DFT results

| Crystal | System | Theory | Remark | Result |
|---|---|---|---|---|
| SiO₂-covered Si(001) | Si atom (bonded to 4 O at 1.57 to 1.85 Å; 0.0 Å from the defect's centre; 3.4 Å into the amorphous SiO2 from the interface) at a Si dangling bond (backed by three O) (charge +1; 3.4 Å into the amorphous SiO2 from the interface) in a stack | HSE06 ΔSCF | atoms' shifts narrowly missed their lab check; one small model of the interface; the frozen core made Si's shifts 12% too large in test molecules | E_B(Si 2p, with defect) − E_B(Si 2p, same atom without defect) 2.45 eV |
| diamond cubic Si | (Ge_Si–Cᵢ) defect complex, charge 0, atom: Si with 1 C at 1.80 Å, 2 Si at 2.32 Å and 1 Ge at 2.50 Å, 1.8 Å from the defect | PBEsol ΔSCF on r²SCAN geometries | such values missed their lab check; one k-point can split like atoms by about 0.3 eV; the frozen core may make Si's shifts 10 to 20% too large | Si 2p core-level shift relative to the perfect crystal 0.19 eV |
| SiO₂/4H-SiC stack with (0001) and (000-1) interfaces (model 2) | Si atom (bonded to 4 C at 1.80 to 1.91 Å; 1.8 Å from the defect's centre; 1.4 Å into the 4H-SiC from the interface at the C face (000-1) of 4H-SiC) at a C dangling bond (backed by three Si) (charge -1; 0.8 Å into the 4H-SiC from the interface at the C face (000-1) of 4H-SiC) in a stack | PBEsol ΔSCF on HSE06 geometries | atoms' shifts narrowly missed their lab check; one small model of the interface; the frozen core made Si's shifts 12% too large in test molecules | E_B(Si 2p, with defect) − E_B(Si 2p, same atom without defect) -0.87 eV; ΔE_B^initial(Si 2p) vs. the same atom without the defect -0.84 eV; Si 2p chemical shift due to final-state effects, relative to the same atom in the defect-free system -0.03 eV |